DFT results

CuHg2AlSe4 (I-4, #82)
functional: r2SCAN+D3(BJ)-ATM
formation energy: -0.5 eV per atom

SrCaBi2F10 (C2, #5)
functional: SOGGA
formation energy: -3.0 eV per atom

Ba2SrIn2As4 (C2/m, #12)
functional: PBEsol
formation energy: -0.9 eV per atom

LaAu2ZnAl (I-4m2, #119)
functional: r2SCAN
formation energy: -0.7 eV per atom